{"compound": "FePd(001) (P4/mmm) on top of Au(100) (Fm-3m)", "method": "r²SCAN+rVV10", "work of separation W_sep [J m-2]": 3.76, "shortest nearest-neighbor distance across the interface [angstrom]": 2.57, "contact potential difference Φ(FePd) − Φ(Au) [eV]": -0.523}